Calculated properties

At the PBEsol level, Pb2SnHg2Te5 (space group R3m) shows a computed band gap of 0.00 eV.
At the r2SCAN+D3(BJ) level, methane (CH4) (space group I-43m) (P = 1.5 GPa) (remark: doubtful: two programs disagree under rVV10) shows a volume of 7.6 Å³ per atom.